Calculated properties

formula	symmetry	system	theory	DOS near E_F (about ±0.4 eV) [states/eV per atom]
InB₂P₂As	I4̄m2, tetragonal	Te-on-P substitution, 1/10 substitution	DFT (PBEsol)	0.150
HfZr	R3̄m, rhombohedral	-	DFT (PBEsol)	1.405
Ge₂SiC	P4̄m2, tetragonal	neutral antisite C on the Si sublattice, 32-atom supercell	r2SCAN meta-GGA	0.051
zirconium mononitride (ZrN)	P6₃/mmc, hexagonal	neutral O interstitial, 36-atom supercell	DFT (PBEsol)	0.268